Calculated properties

We ran optB88-vdW on a two-dimensional crystal of PtS6Sn2 (space group C2/m, monoclinic) (1 layer thick) (remark: doubtful: it includes the strain energy of another functional's geometry) and found that its formation energy is -0.47 eV atom⁻¹.